First-principles data

r2SCAN run on Co substituting for Si at the (114)[1-10] symmetric tilt grain boundary in C11b MoSi2, most stable site, one solute atom per 0.81 nm² finished: distance from the Co solute to the nearest Si atom = 2.13 Å, distance from the Co solute to the nearest Mo atom = 2.57 Å, Bader charge of the Co solute = -0.91 e, local magnetic moment of the Co solute from Hirshfeld analysis = 0.00 μB, volume of the Voronoi polyhedron around the Co solute = 12.0 Å3